At the r2SCAN+SOC level, NbTi2Te5Se [Cm] (remark: doubtful: it includes the strain energy of another functional's geometry) shows an energy of mixing from NbTi2Te6 and NbTi2Se6 in the C2/m structure of -0.654 meV/atom.